DFT results

Task: estimate the HSE result for ZrLi₂TeO₆ (R3).
Answer: computed minimum direct energy gap 5.27 eV and computed SOC-corrected band gap 4.91 eV
Experimentally, ZrLi2TeO6 (R3) has a band gap of 4.06 eV.

Q: What does HSE give for Ta₃LuO₉ (P2₁/m)?
A: The computed minimum direct energy gap is 5.12 eV.

Task: estimate the HSE result for aluminum sulfide (Al₂S₃) (P3̄m1).
Answer: computed minimum direct energy gap 2.74 eV
Experiment gives Al2S3 (α, P61) a band gap of 4.1 eV (300 K).

Q: What does HSE give for gallium vanadate (GaVO₄) (I4̄)?
A: The computed minimum direct energy gap is 5.27 eV.

Q: What does HSE give for Y₄O₄S₃ (Amm2)?
A: The computed minimum direct energy gap is 3.09 eV.

Q: What does HSE give for CrBaF₅ (P2₁2₁2₁)?
A: The computed minimum direct energy gap is 5.87 eV and the computed SOC-corrected band gap is 5.85 eV.

Q: What does HSE give for GaInSeS (P3̄m1)?
A: The computed minimum direct energy gap is 2.08 eV, the computed SOC-corrected band gap is 2.07 eV, the mass per unit volume is 4.34 g/cm3 and the E_hull (compound itself excluded from the hull) is 41 meV/atom.

Task: estimate the HSE result for YSeO₃F (P2₁/c).
Answer: computed minimum direct energy gap 5.97 eV and computed SOC-corrected band gap 5.79 eV

Task: estimate the HSE result for lithium hafnate (Li₂HfO₃) (Cmmm).
Answer: computed minimum direct energy gap 6.21 eV, computed SOC-corrected band gap 5.71 eV, mass per unit volume 6.29 g/cm3 and E_hull (compound itself excluded from the hull) -22 meV/atom
As measured, Li2HfO3 (Cc) has a density of 6.54 g/cm³ (directly measured, not X-ray density).

Task: estimate the r2SCAN+U+rVV10 result for Fe₂Cs₃Cl₉ (P3̄m1).
Answer: computed minimum direct energy gap 2.31 eV

Task: estimate the HSE result for chalcopyrite BeGeP₂.
Answer: computed minimum direct energy gap 1.93 eV and computed SOC-corrected band gap 1.59 eV

Task: estimate the r2SCANh result for GaSc₆Bi₁₇O₃₆ (P1).
Answer: computed minimum direct energy gap 3.41 eV, computed SOC-corrected band gap 3.06 eV, mass per unit volume 7.90 g/cm3 and E_hull (compound itself excluded from the hull) 76 meV/atom

Q: What does HSE give for orthorhombic YF3 (Pnma)?
A: The computed minimum direct energy gap is 10.26 eV.

Q: What does HSE give for Ag2CdGeTe3Se (Cm)?
A: The computed minimum direct energy gap is 0.64 eV and the computed SOC-corrected band gap is 0.47 eV.

Task: estimate the HSE result for Ag2P3 (C2/m).
Answer: computed minimum direct energy gap 1.56 eV and computed SOC-corrected band gap 1.00 eV

Q: What does r2SCAN+rVV10 give for In₂Ag₂SiSe₆ (Cc)?
A: The computed minimum direct energy gap is 0.84 eV.
Experiment gives it an optical gap of 1.72 eV (single crystal, 200 K).

Q: What does HSE give for Zn₃Rb₂O₄ (C2/c)?
A: The computed minimum direct energy gap is 3.14 eV and the computed SOC-corrected band gap is 3.14 eV.

Task: estimate the r2SCANh result for Hg₃Mg₈PbS₁₂ (P1).
Answer: computed minimum direct energy gap 2.51 eV, computed SOC-corrected band gap 2.18 eV, mass per unit volume 3.98 g/cm3 and E_hull (compound itself excluded from the hull) 62 meV/atom

Q: What does HSE give for SrCo4O8 (R-3m)?
A: The computed minimum direct energy gap is 2.24 eV.

Task: estimate the HSE result for cadmium metagermanate (CdGeO₃) (C2/c).
Answer: computed minimum direct energy gap 3.48 eV, mass per unit volume 5.86 g/cm3 and E_hull (compound itself excluded from the hull) 1 meV/atom
In the lab, it shows a density of 5.7 g/cm³ (diopside type, direct density measurement).

Q: What does HSE give for TcGaSi (P4/nmm)?
A: The computed minimum direct energy gap is 1.39 eV and the computed SOC-corrected band gap is 1.09 eV.

Q: What does HSE give for GaMg₂PN₄ (I4̄)?
A: The computed minimum direct energy gap is 5.32 eV, the mass per unit volume is 3.90 g/cm3 and the E_hull (compound itself excluded from the hull) is 27 meV/atom.

Task: estimate the HSE result for M-dysprosium tantalate (remark: 4f levels left out).
Answer: computed minimum direct energy gap 5.91 eV

Task: estimate the HSE result for Ca₂PN₃ (Cmc2₁).
Answer: computed minimum direct energy gap 3.87 eV